With r2SCAN, we obtain for Cs3IS4SiSr (C2/c, #15) a D_calc of 3.58 g/cm³, an energy above the convex hull of competing phases of 22 meV per atom and a cohesive energy per atom of 3.79 eV/atom. With r2SCAN, we obtain for Nd3Ni2O9Ta (P21/c, #14) a bulk modulus B0 of 168 GPa. Calculations on ordered NaIn0.5Ga0.5Ge2 (Cc, #9) (temperature: 300) with r2SCAN yield a κL,c(300 K) from DFT (r2SCAN) + phonon BTE of 1.31 W/mK. With phonons alone in PBEsol, with the spins held in order, at 300 K, we obtain for GdFeNi2 (P63/mmc) an electron MFP for e-ph scattering ℓe-ph(300 K) of 6.2 nm and a phonon contribution to the electrical resistivity at 300 K of 59.81 μΩ cm. With LDA, we obtain for the (112) surface of U8VMo2Tc (Pmmm) a work function Φ of 4.05 eV. With Boltzmann equation in PET-MAD, on a structure that the potential relaxed and DFT didn't, we obtain for N3ScY2 (P-3m1, #164) (temperature: 300) an average κL at 300 K (MLIP, BTE) of 10.44 W/mK, a lattice thermal conductivity (LTC) along the highest-LTC direction, MLFF-based BTE, 300 K of 10.83 W/mK, a min. principal κL (300 K, BTE, MLIP) of 10.25 W/mK, a ratio of maximum to minimum directional lattice thermal conductivity at 300 K from the Boltzmann transport equation with a machine learning interatomic potential of 1.06, an isotopically pure mean κL at 300 K (MLIP, BTE) of 10.45 W/mK and an average phonon broadening relative to mode frequency at 300 K from the BTE with a machine-learning force field of 2.31 %. With r²SCAN+rVV10, we obtain for NaAlSi5 (Cmc21) a net magnetization of 0.00 Bohr magnetons per atom. Calculations on AlAsO5Si (P-1, #2) with r2SCAN yield an enthalpy of formation of -2.51 eV/atom. With PBEsol, we obtain for La2N4OSi2 (P21, #4) a theoretical smallest direct band-gap energy Eg,dir of 1.25 eV. Calculations on the (401) surface of MgAlSiP3 (C222) with r2SCAN (remark: may be polar) yield a surface energy of 1.01 J/m^2. Calculations on Cu2MgTe2 (P-3m1, #164) with r²SCAN+rVV10 yield a bulk modulus B0 of 64 GPa. Calculations on Li3VO4 (Pmn21) with r²SCAN+rVV10 yield a D_calc of 2.73 g/cm³, an energy above the convex hull of competing phases of -147 meV per atom and a cohesive energy per atom of 5.22 eV/atom. With r²SCAN+rVV10, we obtain for stibioclaudetite (SbAsO3) (P21/c) an enthalpy of formation of -1.39 eV/atom. With at 0 K, r²SCAN, we obtain for LaNaP4S12Sn2 (P1, #1) a largest clamped electro-optic coefficient of 19.88 pm/V, a max. n³r^S/ε (ε parallel to the field) of 7.61 pm/V and a constant-strain EO figure of merit n³r in the most favorable direction of 308.4 pm/V. With r2SCAN, we obtain for Be2Ni3Si2 (R-3m, #166) a rigidity modulus of 106 GPa and an elastic modulus (E) of 267 GPa. Calculations on F4MoTl (P21/c, #14) with r2SCAN yield a mean atomic volume of 16.9 Å³/atom. Calculations on Cu3Po4Ta (Fmm2, #42) with HSE06 yield a theoretical smallest direct band-gap energy Eg,dir of 1.68 eV. Calculations on N4Si2W (P63/mmc, #194) with DD-RSH-CAM with spin-orbit coupling yield a theoretical band gap Eg of 3.30 eV. With r2SCAN, we obtain for Ag2Ca (Imma, #74) a width of the photon-energy interval showing hyperbolic behaviour of 0.00 eV, a C* value in CIELAB colour space of 3, a L* colour parameter of 90, an a* of -1, a color coordinate b* of 2 and a lowest of the three principal plasma energies of 4.80 eV. Calculations on LiIn3AlAs3Se2 (Imm2) with r²SCAN+rVV10 yield a mean atomic volume of 26.0 Å³/atom. Calculations on Hf2KS6Sb (C2/m, #12) (temperature: 600, bands: hse06, carriers: electrons, doping: 21) with phonons at Γ and the response to a field (r²SCAN+rVV10) yield a static dielectric constant used in AMSET of 21.1 and an effective polar optical phonon energy of 32 meV. Calculations on ordered W0.5Mo0.5O3 (P21/c, #14) (spin polarisation off) with r2SCAN yield a D_calc of 5.85 g/cm³ and a cohesive energy per atom of 6.02 eV/atom. Calculations on Al2CoMn (I4/mmm, #139) with PBEsol yield an intrinsic (phonon-limited) resistivity along the easy transport direction at 300 K of 25.40 μΩ cm, a magnitude of the mean phonon-limited current spin polarization of 0.00 % and a maximum current spin polarization in any direction (electron–phonon scattering only) of 0.00 %. With r2SCAN, we obtain for MgNi4P3 (P4/mmm) an enthalpy of formation of -0.58 eV/atom.